Calculated properties

Hf4Pt2In5 [P2/m, No. 10] by r2SCAN -> shortest distance from In to its first shell of neighbours 2.847 Å, longest distance from In to its first shell of neighbours 3.335 Å
tungsten telluride [P-6m2, No. 187], -1.5% (0001) biaxial strain by r2SCAN+rVV10 -> volume 25.8 Å³/atom
Sc4SeS2 [R-3m, No. 166] by r2SCAN -> lattice constant a 3.669 Å, lattice constant c 35.84 Å, density 3.851 g/cm³, mean distance to the nearest neighbour 2.592 Å
Ti4RuFe3 [I4/mmm, No. 139], -2.25% biaxial (001) strain at constant perpendicular cell length by r2SCAN -> density of states within about 0.4 eV of the Fermi level 0.311 states/eV per atom, energy relative to the unstrained cell 24.44 meV/atom, mean in-plane stress, positive in tension -12.90 GPa